transition-state theory on ωB97M-V//r2SCAN+rVV10 predicts that the reaction O-H* + Ru(tmm)(CO)3 → O-Ru(CO)3(tmm·H)* (Ru(tmm)(CO)3 = tricarbonyl(trimethylenemethane)ruthenium) on non-crystalline SiO2 with 4.1 surface OH groups per square nanometer (1.45 nm² surface unit cell, gas-phase pressure of 10 Pa) (remark: r2SCAN+rVV10 missed its lab check on sticking probabilities; one patch of a glass that a learned potential made; the reference surface relaxed to a lower form; the slab has a lower form) has a Arrhenius activation energy of the reaction from the adsorbed state (250 °C) of 0.90 eV, a log10 of the rate constant of the reaction from the adsorbed state in s⁻¹ (250 °C) of 3.3, a log10 of the reverse rate constant in s⁻¹ (250 °C) of 0.9 and a log10 of the forward rate per site in s⁻¹, ignoring the reverse reaction (250 °C) of -2.7.